First-principles data

According to ωB97X-D3(BJ), the reactant complex (RC) for Ti(CH3)Cl3 + CH3CH(CH3)OH → Ti(CH3CH(CH3)O)Cl3 + CH4 (protolysis, gas phase) (2S+1 = 1) has a Ti-C internuclear distance for the bond broken in going from reactants to products of 2.04 Å, a Ti-C Mayer bond order (bond broken by the reaction) of 1.18, a H-O internuclear distance for the bond broken in going from reactants to products of 0.97 Å, a H-O Mayer bond order (bond broken by the reaction) of 0.93, a separation of the titanium and oxygen atoms between which the reaction forms a bond of 2.18 Å and a Ti-O MBO (bond formed on reaction) of 0.30.